DFT results

Ge3SiO8 [P3221]; G0W0 from r2SCAN, before the exciton; calculated fundamental gap from G0W0 without electron–hole interaction: 7.32 eV
TiMnAuP [P4/nmm, no. 129]; r2SCAN+rVV10; ΔEf: -0.71 eV per atom
Ti2RuO6 [P-421m, no. 113], ISPIN = 1; r²SCAN; ΔEf: -2.58 eV per atom
NiTaN2 [R-3m]; r²SCAN; highest magnetic moment on any atom: 0.93 μ_B; abs(P(EF)): 98 %
Ni3PdSb3 [R-3m, no. 166]; r2SCAN+rVV10; ΔEf: -0.25 eV per atom
PdTl (100) surface [P213, no. 198]; r²SCAN; E_surf: 0.60 J/m2
Cu5NbO4 [P1, no. 1]; r²SCAN; mean atomic volume: 12.8 Å³ per atom
Mn3Co3Ga2 [Pmmm]; r²SCAN; energy gain ΔE of the spin-spiral (SS) state vs. the lowest collinear state: 0.0 meV per magnetic atom; fraction of the spin-twist energy cost canceled by competing exchange interactions: 30 %; departure from collinearity between the closest mutually rotated neighbouring moments in the spiral: 0.00 degrees; spin-spiral rotation angle per unit length: 0 ° per nm
MoMn2C [C2221], double counting: fixed, bands: r2scan, kelvin: 600; r2SCAN+DMFT at 600 K with a fixed double counting; DMFT magnetic-ion character of the band-edge states (lesser of the two edge values, 0 if there is no gap or a broad band defines it): 0.00 %
V3PdSb3 [Cm, no. 8]; r2SCAN+rVV10; ΔEf: -0.25 eV per atom
ordered In0.5Ga0.5O [Amm2, no. 38]; r²SCAN; ΔEf: -1.65 eV per atom
K2NiF4-type Ca2GeO4 [I4/mmm]; G0W0 with the Bethe-Salpeter equation (from r2SCAN); lowest direct exciton energy (G0W0+BSE): 5.99 eV; calculated exciton binding energy Eb accounted for in the optical band gap: 0.40 eV
Fe2OSe2 [Imm2, no. 44]; r²SCAN; ΔEf: -0.68 eV per atom
Zr4Mn7Be [P-3m1, no. 164]; r²SCAN (remark: the magnetic order is undecided); highest magnetic moment on any atom: 3.34 μ_B; μ0M: 0.14 T; abs(P(EF)): 6 %; energy change from FM to the most stable non-FM ordering: -61 meV per magnetic atom
Li3CrTi4N8 [C2/m, no. 12], double counting: following, bands: pbesol, kelvin: 600; PBEsol+DMFT at 600 K, paramagnetic; PM-state E_gap (DMFT): 0.0 eV
Li6Mn2O5F3 [C2/m, no. 12]; r2SCAN+U; G-modulus: 75 GPa; Young's modulus (Y): 182 GPa
Cu2MnTiO6 [P2/m, no. 10]; r2SCAN+U; density: 5.30 g cm⁻³; energy above the convex hull of competing phases: 27 meV per atom
Co2In2Si3 [P3m1, no. 156]; r²SCAN; ΔEf: -0.26 eV per atom
CuThZrN3 [Pnma, no. 62], ISPIN = 1; r²SCAN; density: 9.11 g cm⁻³; cohesive energy per atom: 6.27 eV per atom
LuCrCoSi2 [P4/nmm, no. 129], double counting: fixed, bands: pbesol, kelvin: 600; PBEsol+DMFT at 600 K with a fixed double counting, paramagnetic; PM-state E_gap (DMFT): 0.0 eV; m*/m_DFT from DMFT: 2.66; electronic specific heat coefficient γ per formula unit from dynamical mean-field theory: 31.1 mJ/(mol K²); local magnetic moment at long times in dynamical mean-field theory: 1.53 μ_B; DMFT local moment μ_loc (instantaneous): 2.52 μ_B
Na21CaZr12O35(NO2) [Cm], start: r²SCAN; GW (G0W0 from r2SCAN); calculated band gap: 5.53 eV
Cu2S [Cmc21]; r²SCAN; density: 5.48 g cm⁻³; energy above the convex hull of competing phases: 58 meV per atom; cohesive energy per atom: 3.75 eV per atom; vs experiment: Cu2S (phase not stated): cohesive energy 3.55 eV per atom (heats of formation); Cu2S (α, orthorhombic): density 5.8 g/cm³
GaTi4SbO12 (301) surface [P2/m, no. 10]; r²SCAN; E_surf: 0.88 J/m2
Mg3Be4CO2N2 [R-3m]; diffusion Monte Carlo on cohesion (with LDA's fixed nodes, against r2SCAN); DMC correction to the cohesive energy: -0.18 eV per atom